DFT results

With LAK on r²SCAN geometries, we obtain for an O atom (bonded to 2 In and 1 Zn; 3.15 Å from the defect) at interstitial H (charge +1; as a hydroxyl; nearest metals Zn at 2.2 Å, Zn at 2.4 Å, Zn at 2.7 Å, In at 2.7 Å and In at 2.9 Å) in InGaZnO4 with an amorphous structure (remark: such values missed their lab check; a learned potential made the glass) a C_Q (e²qQ/h) of ¹⁷O of 2.80 MHz.

With HSE06 on r²SCAN geometries, we obtain for an O atom (neighbours Ga at 1.88 Å (which has 3 O), Zn at 1.95 Å (4 O), Zn at 2.01 Å (4 O), In at 2.39 Å (5 O); 2.67 Å from the defect) at an O vacancy holding one H (charge -1; as H on metal; the missing O was bonded to 1 In, 1 Ga and 1 Zn; nearest metals Ga at 2.0 Å, In at 2.1 Å, Zn at 2.4 Å, In at 3.2 Å and Zn at 3.5 Å) in amorphous In-Ga-Zn oxide (In:Ga:Zn = 1:1:4) (remark: such values missed their lab check; a learned potential made the glass; it may ionize in a larger cell; metals trap two of the electrons, and in HSE06 such forms are almost never as stable as charge +1) a C_Q (e²qQ/h) of ¹⁷O of -2.28 MHz and an electric field gradient asymmetry parameter of 0.14.

With HSE06 on r²SCAN geometries, we obtain for an O atom (neighbours In at 2.09 Å (which has 5 O), In at 2.11 Å (6 O), In at 2.20 Å (6 O); 2.98 Å from the defect) at an O vacancy holding one H (charge -1; as H on metal; the missing O was bonded to 3 In and 1 Ga; nearest metals In at 2.1 Å, Ga at 2.2 Å, In at 2.5 Å, In at 2.7 Å and In at 3.7 Å) in a-InGaO (In:Ga = 3:1) (remark: such values missed their lab check; a learned potential made the glass; it may ionize in a larger cell; metals trap two of the electrons, and in HSE06 such forms are almost never as stable as charge +1) a C_Q (e²qQ/h) of ¹⁷O of 6.00 MHz and an electric field gradient asymmetry parameter of 0.35.

With HSE06 on r²SCAN geometries, we obtain for an O atom (bonded to 3 In; 3.72 Å from the defect) at interstitial H (charge -1; as a hydroxyl; nearest metals Zn at 2.4 Å, In at 2.5 Å, In at 2.5 Å, In at 2.6 Å and In at 2.9 Å) in a-InGaZnO (In:Ga:Zn = 2:3:1) (remark: such values missed their lab check; a learned potential made the glass; metals trap two of the electrons, and in HSE06 such forms are almost never as stable as charge +1; includes a lasting rearrangement of the glass) a C_Q (e²qQ/h) of ¹⁷O of 6.64 MHz.

Calculations on an O atom (bonded to 5 In; to 4 In without the defect; 3.62 Å from the defect) at interstitial H (charge -1; as a hydroxyl; nearest metals In at 2.6 Å, In at 2.7 Å, In at 2.8 Å, In at 2.9 Å and In at 2.9 Å) in In2O3 with an amorphous structure with r2SCAN (remark: such values missed their lab check; a learned potential made the glass; it may ionize in a larger cell; metals trap two of the electrons, and in HSE06 such forms are almost never as stable as charge +1; includes a lasting rearrangement of the glass) yield a C_Q (e²qQ/h) of ¹⁷O of 2.37 MHz and an electric field gradient asymmetry parameter of 0.48.

Calculations on an O atom (bonded to 2 In and 2 Ga; 2.46 Å from the defect) at an O vacancy holding one H (charge -1; as H on metal; the missing O was bonded to 1 In, 1 Ga and 2 Zn; nearest metals Zn at 1.4 Å, Ga at 1.6 Å, Zn at 2.3 Å, In at 2.4 Å and Ga at 3.4 Å) in a-InGaZnO (In:Ga:Zn = 1:3:2) with HSE06 on r²SCAN geometries (remark: such values missed their lab check; a learned potential made the glass; it may ionize in a larger cell; metals trap two of the electrons, and in HSE06 such forms are almost never as stable as charge +1) yield a C_Q (e²qQ/h) of ¹⁷O of 2.57 MHz.

With HSE06 on r²SCAN geometries, we obtain for an O atom (bonded to 1 In and 2 Ga; 2.80 Å from the defect) at interstitial H (charge -1; as H on metal; nearest metals Ga at 1.5 Å, Ga at 2.5 Å, In at 2.5 Å, Ga at 3.0 Å and Ga at 3.2 Å) in a-InGaO (In:Ga = 1:5) (remark: such values missed their lab check; a learned potential made the glass; usually not the lowest form at this charge; includes a lasting rearrangement of the glass) a C_Q (e²qQ/h) of ¹⁷O of 6.53 MHz.

With LAK on r²SCAN geometries, we obtain for an O atom (bonded to 4 Zn; 3.91 Å from the defect) at interstitial H (charge -1; as H on metal; nearest metals Ga at 1.5 Å, Zn at 2.2 Å, Zn at 2.3 Å, Zn at 2.9 Å and Zn at 3.4 Å) in amorphous Ga-Zn oxide (Ga:Zn = 1:2) (remark: such values missed their lab check; a learned potential made the glass; usually not the lowest form at this charge) a C_Q (e²qQ/h) of ¹⁷O of 1.83 MHz.